Simulation summary

At the PBE+D3(BJ) level, trigonal Al<sub>2</sub>SeS in P3m1 shows a configurational energy (P-3m1 ordering taken as zero) of 0.308 meV per atom.
According to r²SCAN, YInN2 in R-3m has a configurational energy (P-3m1 ordering taken as zero) of -15.28 meV per atom.
According to GGA-PBE, trigonal Hf<sub>4</sub>CNS<sub>2</sub> in P-31m has a configurational energy (P-3m1 ordering taken as zero) of -14.76 meV per atom.
At the DFT-LDA level, CaMgCl4 in C2/m (C2/m order with 50% unlike pairs) (remark: doubtful: it includes the strain energy of another functional's geometry) shows a configurational energy (P-3m1 ordering taken as zero) of -9.199 meV per atom.
At the PBE+D3 level, Cu2AlGaO4 in P-31m (remark: doubtful: it includes the strain energy of another functional's geometry) shows a configurational energy (P-3m1 ordering taken as zero) of -4.282 meV per atom.
According to r²SCAN, rhombohedral ScInN<sub>2</sub> in R-3m has a configurational energy (P-3m1 ordering taken as zero) of 16.82 meV per atom.
According to optB86b-vdW+U, Mg2ZnO3 in P63/mmc (remark: doubtful: it includes the strain energy of another functional's geometry) has a configurational energy (P-3m1 ordering taken as zero) of -4.744 meV per atom.
According to r²SCAN, WMo2N3 in P-6m2 (remark: doubtful: it includes the strain energy of another functional's geometry) has a configurational energy (P-3m1 ordering taken as zero) of 2.312 meV per atom.